First-principles data

compound  system  method  remark  C_Q (e²qQ/h) of ¹⁷O [MHz]
amorphous InGaZnO4 of low density (5.24 g/cm³)  O atom (bonded to 2 Ga and 1 Zn; 2.81 Å from the defect) at interstitial H (charge +1; as a hydroxyl; nearest metals In at 2.6 Å, Zn at 2.6 Å, Ga at 2.7 Å, In at 2.8 Å and Zn at 2.8 Å)  HSE06 on r2SCAN geometries  such values missed their lab check; a learned potential made the glass; the sign means little, as η is near 1  4.07